Simulation summary

At the RPBE on rescaled r²SCAN geometries level, cleavage along a (100) plane decorated with H interstitials in iridium [Fm3̄m] (27.08 H atoms/nm² (2 per primitive in-plane cell), charge-neutral supercell, cleaved between atomic layers 1.92 Å apart) (remark: the guests by themselves already part the crystal) shows a change in the relaxed work of separation per H atom (its segregation energy from the crystal to the new surface, negative if it embrittles) of -1.29 eV and a relative change in the relaxed work of separation (from the pure crystal's) of -102.3 %.
According to HSE, polar orthorhombic HfO₂ (space group 29) with cation-site Ho at 18.8% and compensating O vacancies on 4.69% of the O sublattice (cell and ions relaxed to zero stress, single Hf₂₆Ho₆O₆₁ SQS cell) (remark: not checked against measurements; the polar phase is strongly distorted) has a Hill bulk modulus of 203 GPa and a Hill shear modulus of 90 GPa.
According to r²SCAN with half a core hole, an O atom (neighbours Ga at 1.89 Å (which has 3 O), Ga at 1.89 Å (5 O), Zn at 1.96 Å (4 O); 3.18 Å from the defect) at an O vacancy (charge 0; the missing O was bonded to 2 Ga and 1 Zn; nearest metals Zn at 1.5 Å, Ga at 1.9 Å, Ga at 2.4 Å, Ga at 2.9 Å and Zn at 3.2 Å) in a-Ga-Zn-O (cation ratio Ga:Zn = 1:2) (remark: such values missed their lab check; a learned potential made the glass; includes a lasting rearrangement of the glass) has a shift of the onset of the O K-edge absorption (relative to the same atom without the defect) of -0.80 eV and a shift of the centroid of the O K-edge absorption (relative to the same atom without the defect) of 0.00 eV.
At the r²SCAN level, silicon-site boron next to silicon-site phosphorus (B_{Si}–P_{Si}) in β-silicon nitride [P6₃/m] (charge +1, C1 symmetry, atom: the defect's P, with 4 N as neighbours) (remark: the defect has a further local mode, which wasn't calculated) shows a single-atom (Einstein) wavenumber (stiffest axis, with all other atoms held) of 644 cm-1, a single-atom (Einstein) wavenumber (middle axis, with all other atoms held) of 625 cm-1 and a single-atom (Einstein) wavenumber (softest axis, with all other atoms held) of 593 cm-1.
According to r²SCAN, the (100) face of vanadium trialuminide [I4/mmm] (D022 slab (16.8 Å, relaxed 1×1), fractured between planes spaced 1.87 Å, V/Al-terminated on both surfaces, the Al atom 1.93 Å below the outermost atomic position) (remark: r2SCAN probably overstates the clean faces' magnetism) has an outward displacement from the bulk site of 0.03 Å, a lateral displacement from the bulk site of 0.02 Å, a Bader charge of -0.01 e, a shortest Al-Al distance of 2.66 Å and an atomic magnetic moment of 0.02 μB.
At the PBEsol on r²SCAN geometries level, cobalt diffusion by exchange with a vacancy in zirconium monocarbide [Fm3̄m] (substituting for Zr, as a complex with a vacant Zr site) (remark: not checked against measurements; a lower path may be missing; activation energies built on it missed their lab check) shows a migration barrier (in all three dimensions) of 4.49 eV and a top of the highest hop in which the guest moves (above the lowest guest-vacancy pair) of 4.39 eV.
At the ωB97M-V/C-PCM//B3LYP-D4 with no outer waters and a literature proton hydration energy level, the aqueous equilibrium [Ti(C2O4)2(H2O)3] ⇌ [Ti(C2O4)2(OH)(H2O)]⁻ + H2O + H⁺ (ligand, in any protonation state: oxalate) (remark: the same calculation in ωB97M-V/SMD missed its lab check) shows a pKa at 25 °C of -14.1.
At the r²SCAN+rVV10 level, the reaction CH3* → CH2* + H* (decomposition of an adsorbed fragment; the group's H moves to a surface C atom that is bonded to its site) at two bonded surface atoms (C-CH3 and bare C) on otherwise H-covered diamond(110) (1.07 nm² cell) (remark: charges from the smooth valence density) shows a Bader charge of the reacting H atom at the transition state of 0.06 e.
According to ωB97M-V//ωB97X-D3(BJ), gaseous SbCl2(NiPr2) (name: dichloro(diisopropylamido)antimony) has a N 2p share of the orbital emptied by vertical ionization of 70 %, a C 2p share of the orbital emptied by vertical ionization of 15 %, a Cl 3p share of the orbital emptied by vertical ionization of 6 % and a root-mean-square radius of the orbital emptied by vertical ionization of 1.7 Å.
According to ωB97X-D3(BJ), the transition state of the gas-phase addition Nb((CH3)3CN)(N(CH3)2)3 + BCl3 → Nb(BCl2NC(CH3)3)(N(CH3)2)3Cl (singlet pathway, elementary step 1 of 2) has a magnitude of the imaginary frequency of 133 cm-1 and a total Hirshfeld charge on the first reactant's atoms of -0.02 e.
At the transition-state theory on RPBE//r²SCAN+rVV10 level, the ligand transfer Cl* + Hacnac → acnac* + HCl (acnac = 4-iminopent-2-en-2-olate), which hands acnac to a top Mg atom (originally bonded to 5 Cl) on MgCl2(10-14) (1.56 nm² cell) (remark: r2SCAN+rVV10 missed its lab check on barriers) shows a log10 of the rate constant of crossing the barrier in s⁻¹ (from the adsorbed state, 150 °C) of -6.1, a log10 of the rate constant of crossing the barrier in s⁻¹ (from the adsorbed state, 250 °C) of -2.3 and a log10 of the rate constant of crossing the barrier in s⁻¹ (from the adsorbed state, 350 °C) of 0.2.
According to PBEsol ΔSCF on r²SCAN geometries, oxygen-site fluorine next to an oxygen vacancy defect (F_{O}–Vac_{O}) in rutile titania [P4₂/mnm] (charge +3, atom: O with 3 Ti at 1.76 to 2.03 Å, 2.8 Å from the defect) (remark: such values missed their lab check) has a core-level O 1s binding-energy shift (relative to the perfect crystal) of 0.60 eV.
According to RPBE//rev-vdW-DF2, the CH₃OH* → CH₃* + OH* step on acac-precovered Mo(110) (2.3 acac nm⁻²) (1.75 nm² cell, acac: acetylacetonate) (remark: not checked against measurements; the layer rearranges into a lower form than its reference; the layer has a lower arrangement that the search missed) has a reaction energy (each species adsorbed separately) of -1.41 eV.
At the BEEF-vdW on rev-vdW-DF2 geometries level, an ordered monolayer of the carboxylic acid C19H38O2 (R-COOH → RCOO* + ½ H2, R = octadecyl) on bare CoSi2(111), ending in a Si-Co-Si trilayer (areal density 4.1 nm⁻², 2-molecule supercell) (remark: this kind of calculation missed its lab check; such changes were mostly too negative) shows a change in work function on coating of -2.46 eV.
At the PBE0-D3(BJ)//ωB97X-D3(BJ) level, the gas-phase addition of HI to OsO₄ to form OsO₃(OH)I (remark: not checked against measurements) shows a reaction enthalpy at 298 K of 36.2 kJ/mol.
According to RPBE on rescaled rev-vdW-DF2 geometries, interstitial S in the Nb(110) subsurface (1.6 S atoms/nm², lowest-energy site 2.15–4.3 Å below the surface) (remark: the same calculation in rev-vdW-DF2 missed its lab check on pure metals) has an absorption energy (S taken from gaseous H2S minus H2, negative if exothermic) of -0.11 eV and an energy relative to S on the surface of 2.80 eV.